the aqueous cleavage of the Si-O bond of SiH2(SiH3)-OH (a cluster model of silicon) by HF2⁻ (3 extra explicit H2O, [etchant] = 1 M, associative pathway) was studied in DLPNO-CCSD(T)/CBS//B3LYP-D4 plus ωB97M-V/SMD solvation (remark: this method missed its lab check; the change with temperature is unreliable), where its log10 of the Eyring rate constant per bond (s⁻¹) at 80 °C and 1 M etchant equals 2.2.
Si–Si oxidation by ClO⁻(aq) in silicon modeled as the Si(SiH₃)F₂-SiH₃ cluster (3 extra explicit H2O, [etchant] = 1 M, multistep oxidation pathway) was studied in r2SCAN-D4/SMD//B3LYP-D4 (remark: this method missed its lab check; the change with temperature is unreliable; rough, as its top isn't a saddle), where its log10 of the Eyring rate constant per bond (s⁻¹) at 80 °C and 1 M etchant equals 6.0.